Computed values

compound & space group & case & method & result \\
\hline
Pt₂IrNi₂ & R3̄m, No. 166 & compare: mixture & RPBE & band gap in RPBE 0.00 eV \\
TiPt2Cd & Pmma & (001) surface & r2SCAN meta-GGA & surface energy 0.91 J/m² \\
ordered Mg₀.₈Cd₀.₂O & C2/m, No. 12 & - & HSE06 hybrid DFT & complexity factor of the electrons in HSE06 1; electron mass in HSE06, in the lightest direction 0.34 mₑ; electron mass in HSE06, in the heaviest direction 0.36 mₑ; assured complexity factor of the electrons in HSE06 1; assured density-of-states mass of the electrons in HSE06 0.34 mₑ; least vertical distance from the electrons' band to the next, near its edge, in HSE06, up to 5 eV 4.12 eV \\
BiRu2O6 & P-31m & - & r2SCAN meta-GGA & density 7.31 g/cm³; energy above competing phases 28 meV/atom; cohesive energy 4.71 eV/atom \\
TaSc₃C₂ & R3̄m, No. 166 & - & r2SCAN meta-GGA & shear modulus 63 GPa; Young's modulus 158 GPa \\
ZrBaP₂ & R3̄m, No. 166 & - & GGA-PBEsol & volume 23.9 Å³ per atom \\
MgCa₂N₂(130) surface & Cmc2₁, No. 36 & - & r2SCAN meta-GGA & ionization potential 2.96 eV \\
Ni16Ge15Te & Pm & - & r2SCAN meta-GGA & shear modulus 59 GPa; Young's modulus 154 GPa \\
LiTa2S6 & P-31m & - & r2SCAN+D4 & energy of formation -1.01 eV per atom \\
Ru₂SrO₆ & P3̄1m, No. 162 & bands: r2scan, kelvin: 600 & r2SCAN+DMFT on the frontier bands at 600 K, paramagnetic & paramagnet's lasting local moment along one axis by DMFT on the frontier bands 2.9 μB \\
SnIn₂ZnN₄ & Pmn2₁, No. 31 & - & HSE06 hybrid DFT & calculated least direct gap 0.99 eV; calculated band gap with spin-orbit coupling 0.99 eV \\
AlNi₂NaO₆(100) surface & Pnma, No. 62 & ISPIN = 1 & r2SCAN+U+rVV10 & surface energy 1.26 J/m² \\